{"compound": "K4Sr(CN2)3", "space_group": "Im-3m, no. 229", "method": "HSE06", "calculated band-gap energy [eV]": 4.79}
{"compound": "ZrNiGa", "space_group": "P-62c", "method": "r2SCAN", "calculated band-gap energy [eV]": 0.00}
{"compound": "ZrSb12O20", "space_group": "I23, no. 197", "method": "r2SCAN", "calculated band-gap energy [eV]": 2.68}
{"compound": "CsBaPO4", "space_group": "P21/m, no. 11", "method": "r2SCAN", "calculated band-gap energy [eV]": 5.25}
{"compound": "BaCaMgP2", "space_group": "Cmc21, no. 36", "method": "r2SCAN", "calculated band-gap energy [eV]": 1.11}
{"compound": "pyrochlore Dy2V2O7", "method": "r2SCAN", "remark": "4f levels left out", "calculated band-gap energy [eV]": 0.00}
{"compound": "Cu2MgSnTe4", "space_group": "I-4, no. 82", "method": "r2SCAN+rVV10", "calculated band-gap energy [eV]": 0.21}
{"compound": "La2NiCoO6", "space_group": "P21/c, no. 14", "method": "HSE06", "calculated band-gap energy [eV]": 1.70}
{"compound": "zinc-blende GaN", "space_group": "F-43m", "method": "G0W0 with spin-orbit coupling", "calculated band-gap energy [eV]": 3.29, "expt.": "band gap = 3.3 eV (zincblende, 0 K, direct)"}
{"compound": "Er2S3", "space_group": "Pnma, no. 62", "method": "HSE06", "remark": "4f levels left out", "calculated band-gap energy [eV]": 1.38, "expt.": "Er2S3 (monoclinic, P21/m): band gap = 2.58 eV (single crystal)"}
{"compound": "Ba2SiS4", "space_group": "Pnma, no. 62", "method": "HSE06", "calculated band-gap energy [eV]": 4.10}
{"compound": "CaZn2O3", "space_group": "Imm2, no. 44", "method": "HSE06", "calculated band-gap energy [eV]": 3.27}
{"compound": "LaAuO2", "space_group": "P63/mmc", "method": "HSE06", "calculated band-gap energy [eV]": 3.74}
{"compound": "Bi2CoFeO6", "space_group": "P4mm", "method": "HSE06", "calculated band-gap energy [eV]": 2.66}
{"compound": "ordered Ga0.2Al0.8Sb", "space_group": "Imm2, no. 44", "method": "GW (G0W0 from HSE06)", "calculated band-gap energy [eV]": 1.88, "expt.": "Ga0.2Al0.8Sb (alloy, F-43m): band gap = 1.49 eV (300 K, cast ingot, p-type 8.6e17 to 2.8e18 cm-3, optical)"}
{"compound": "pilsenite (Bi4Te3)", "space_group": "R-3m", "method": "LDA", "calculated band-gap energy [eV]": 0.00}
{"compound": "half-Heusler LiCaAs", "space_group": "F-43m", "method": "HSE06", "calculated band-gap energy [eV]": 2.42}
{"compound": "CuBSeS", "space_group": "I212121, no. 24", "method": "r2SCAN", "calculated band-gap energy [eV]": 1.84}
{"compound": "NdRuSi3", "space_group": "I4mm, no. 107", "method": "r2SCAN+rVV10", "remark": "4f levels left out", "calculated band-gap energy [eV]": 0.00}
{"compound": "V6O11", "space_group": "P-1, no. 2", "method": "r2SCAN+U+rVV10", "calculated band-gap energy [eV]": 0.35}
{"compound": "InGa2AlO6", "space_group": "P-1", "method": "G0W0 with spin-orbit coupling", "calculated band-gap energy [eV]": 4.94}
{"compound": "NaHoCl4", "space_group": "P-1, no. 2", "method": "r2SCAN+rVV10", "remark": "4f levels left out", "calculated band-gap energy [eV]": 5.06}
{"compound": "NaScSnO4", "space_group": "Pmc21, no. 26", "method": "HSE06", "calculated band-gap energy [eV]": 4.51}
{"compound": "Ga2SnGeS6", "space_group": "Fdd2, no. 43", "method": "DD-RSH-CAM with spin-orbit coupling", "calculated band-gap energy [eV]": 2.63}